AlGa2P2As (#156)
functional: GFN1-xTB (tight binding)
Voigt–Reuss–Hill shear modulus: 33.71 GPa
E_Hill: 85.56 GPa
elastic stiffness c11: 112.9 GPa
elastic stiffness c12: 41.11 GPa
elastic stiffness c13: 32.00 GPa
elastic stiffness c33: 120.2 GPa